First-principles data

compound  case  theory  remark  result
amorphous In-Zn oxide (In:Zn = 1:2)  In atom (bonded to 5 O; to 4 O without the defect; 3.32 Å from the defect) at interstitial H (charge +1; as a hydroxyl; nearest metals Zn at 2.5 Å, Zn at 2.5 Å, In at 2.7 Å, In at 2.9 Å and Zn at 3.1 Å)  HSE06 on r2SCAN geometries  such values missed their lab check, which had only other elements; a learned potential made the glass; includes a lasting rearrangement of the glass  indium-115 quadrupolar coupling C_Q -170 MHz
elementary step CO₂* + * → CO* + O* on Mo(321)  -  optB88-vdW//rev-vdW-DF2  the same calculation in rev-vdW-DF2 missed its lab check  activation barrier relative to the adsorbed reactant 0.41 eV; transition-state energy relative to the gas-phase reactant -1.64 eV